{"formula": "amorphous 83SiO2-11.1Na2O-5.8Al2O3 (mol%)", "xc": "r²SCAN+rVV10", "remark": "a learned potential made the glass", "density [g/cm³]": 2.269, "Young's modulus [GPa]": 56.330, "mean coordination of the cations": 4.186, "mean bond length [Å]": 1.827, "formation energy [eV/atom]": -2.921}
{"formula": "amorphous 42.6La2O3-52.9SiO2-4.4Y2O3 (mol%)", "xc": "HSE06", "remark": "a learned potential made the glass", "theoretical gap with tail states [eV]": 5.441}
{"formula": "amorphous Zr50Hf28Nb22 oxide", "xc": "r²SCAN with HSE06's shift", "remark": "a learned potential made the glass", "theoretical Tauc gap [eV]": 4.464, "refractive index at 633 nm": 2.188}
{"formula": "amorphous 72.6SnO2-27.4In2O3 (mol%)", "xc": "r²SCAN with HSE06's shift", "remark": "a learned potential made the glass", "refractive index at 633 nm": 2.088}
{"formula": "amorphous 57HfO2-35SiO2-8MgO (mol%)", "xc": "r²SCAN+rVV10", "remark": "a learned potential made the glass; this method failed its lab check; its conductivities tend to be low", "Allen-Feldman thermal conductivity (600 K) [W/(m K)]": 0.780}
{"formula": "amorphous Si33.33O66.67", "case": "Mo-for-Si substitution (Mo(Si))", "xc": "HSE06", "remark": "this method missed its lab check; a learned potential made the glass; HSE06 spreads holes too much in silica; often inside a band", "standard deviation over sites of the vertical level above valence band (charge 0 to -1) [eV]": 0.24}
{"formula": "amorphous Si0.73Al0.27O0.369N0.997", "xc": "r²SCAN+rVV10", "remark": "a learned potential made the glass", "mean Born charge (Al) [e]": 2.82, "mean Born charge (N) [e]": -2.38, "mean Born charge (O) [e]": -2.03, "mean Born charge (Si) [e]": 3.25}
{"formula": "amorphous 84Al2O3-16Ta2O5 (mol%)", "xc": "r²SCAN with HSE06's shift", "remark": "a learned potential made the glass", "theoretical Tauc gap [eV]": 5.162, "refractive index at 633 nm": 1.780}